Simulation summary

r2SCAN+U predicts that BiMnSnO6 (Pc) has a normalized volume derivative of the magnetic moment, (V/M)(dM/dV) of 0.19 and a modulus of hydrostatic compression of 160 GPa.
r2SCAN+rVV10 gives LiPu2Cl8 (C2/m) a magnetic moment at the Pu site of 4.31 μ_B.